Simulation summary

| Crystal | Space group | Case | Method | Remark | Result | expt. |
|---|---|---|---|---|---|---|
| YPtAs | P63/mmc | - | r²SCAN | - | volume 20.2 Å³/atom | - |
| Al2CdAu7 | No. 4 | (10-1) surface plane | r²SCAN | perhaps lowered by a distortion | surface energy 0.84 J/m2 | - |
| TiScAs | No. 129 | - | PBEsol | - | bulk modulus 118 GPa | - |
| Co4Gd3Ge4 | No. 71 | elements: metals | r²SCAN | - | energy of the cheapest swap of two unlike atoms 1.63 eV | - |
| GaRu16Si15 | No. 225 | (331) surface plane | r²SCAN | - | surface energy 2.05 J/m2 | - |
| ZnBeO2 | I-42d | - | r2SCAN+rVV10 | - | density 4.94 g/cm³; energy above competing phases 38 meV/atom; cohesive energy 5.10 eV/atom | - |
| W2Sr3O9 | No. 15 | Cl interstitial | the study of a defect (r2SCAN, against HSE06's band edges) | - | defect's formation energy in mid-gap, under the growth that favours it 4.01 eV; interstitial's formation energy in mid-gap, from its element 2.32 eV | - |
| GaZn2Ti | No. 123 | - | r²SCAN | - | shear modulus 78 GPa; Young's modulus 192 GPa | - |
| Mo3RbTe3 | No. 176 | (10-10) surface plane | r2SCAN+rVV10 | - | surface energy 0.28 J/m2 | - |
| Cu2SiTe2S | No. 36 | - | r²SCAN | - | calculated band gap 0.45 eV | - |
| URbBr6 | No. 148 | - | HSE06 | - | calculated band gap 2.86 eV | - |
| VTa4Si3 | No. 140 | (210) surface plane | r²SCAN | - | surface energy 2.72 J/m2 | - |
| ReHg7Cu16Si8Te24S8 | No. 8 | - | r2SCAN+rVV10 | - | volume 25.0 Å³/atom | - |
| Nb3LiO8 | No. 14 | Nb antisite on the Li site | the study of a defect in DD-RSH-CAM (with r2SCAN's lattice and size correction) | - | defect's donor level by DD-RSH-CAM, below the conduction-band bottom 0.90 eV; defect's deepest level by DD-RSH-CAM, from the nearer band edge 1.87 eV | - |
| Au4Pd7Y | No. 2 | - | r²SCAN | - | magnetic moment 0.00 μB/atom | - |
| orthorhombic GeS | No. 62 | - | HSE06 | - | calculated band gap 1.61 eV | band gap 1.65 eV |
| delta-YH2 | - | (111) surface plane | r2SCAN+rVV10 | - | surface energy 0.98 J/m2 | - |
| CoZrSi | No. 62 | - | r²SCAN | - | energy of the cheapest swap of two unlike atoms 2.44 eV | - |
| Au2PdTe6 | No. 162 | - | r2SCAN+rVV10 | - | barrier to sliding 20.20 meV/Å²; barrier to sliding, at the harder gap if there are two 20.20 meV/Å² | - |
| Ti12ON2 | No. 149 | - | r²SCAN | - | volume 14.5 Å³/atom | - |
| TiGdNaO4 | No. 57 | - | r2SCAN+U+rVV10 | - | volume 12.5 Å³/atom | - |
| Al2FeMnCr2 | No. 99 | - | r²SCAN | - | magnetic moment 0.00 μB/atom | - |
| Ni2Ac | No. 227 | - | r²SCAN | - | density 10.71 g/cm³; energy above competing phases 140 meV/atom; cohesive energy 4.35 eV/atom; states at Fermi level 0.39 per eV per atom | - |
| CdCaO2 | No. 62 | - | r²SCAN | - | formation energy -2.19 eV/atom | - |
| AgGaAl2 | R-3m | - | r²SCAN | - | formation energy 0.02 eV/atom | - |
| Ta5W | C2/m | - | r²SCAN | - | volume 17.6 Å³/atom | - |
| K2ZnN4H8 | No. 14 | - | HSE06 | - | calculated band gap 3.72 eV | - |
| Al24CuB7N32 | No. 1 | - | r²SCAN | - | bulk modulus 203 GPa | - |
| Zn6Ba2Si3 | No. 189 | - | r²SCAN | - | magnetic moment 0.00 μB/atom | - |
| Al2MgCa4Si3O14 | No. 1 | - | r2SCAN+rVV10 | - | formation energy -3.31 eV/atom | - |
| CuCa2Ge | No. 38 | - | derived from r2SCAN, and from the RPA on the lowest face (on RPBE's orbitals, with r2SCAN's relaxation) | - | ratio of shear modulus times atomic spacing to surface energy by the RPA 11.8 | - |
| Rh2LiGe | No. 225 | (111) surface plane | r²SCAN | - | surface energy 1.85 J/m2 | - |